gaseous P(tBu)Cl2, name: (tert-butyl)dichlorophosphine by binary-encounter-Bethe (BEB) theory on Hartree-Fock orbitals with an ωB97M-V threshold (remark: not checked against measurements) => total electron impact ionisation cross-section at 70 eV 19.5 Å², total electron impact ionisation cross-section at 100 eV 18.8 Å², total electron impact ionisation cross-section at 200 eV 14.7 Å², total electron impact ionisation cross-section at 500 eV 8.50 Å², total electron impact ionisation cross-section at 1000 eV 5.11 Å²
conversion of adsorbed CH$_3$C and adsorbed oxygen into adsorbed CH$_2$C and adsorbed OH on Co(0001) by rev-vdW-DF2 (remark: this method missed its lab check) => E$_a$ relative to separately adsorbed reactants 1.34 eV